Simulation summary

YPtAg₂ [I4/mmm], (100) facet, thickness t = 6.0 Å
functional: r2SCAN+SOC
calculated band gap: 0.0 eV

CeCu2Si2 [I4/mmm], (100) surface, 8.1 Å film
functional: DFT-PBEsol
density of states within about 0.2 eV of the Fermi level: 2.216 states/eV per atom